otherwise H-passivated (110) surface of Si, band of the symmetric Si-H stretch of SiH3 bonded to Si (one mode per cell) at the reacting site before the step SiH3* → SiH* + H2(g) (at two bonded surface atoms (Si-SiH3 and Si-H)), 1.3 nm² supercell by r2SCAN+rVV10 -> harmonic wavenumber 2190 cm-1, anharmonic wavenumber (Morse estimate) 2113 cm-1, harmonic wavenumber with D in place of H 1561 cm-1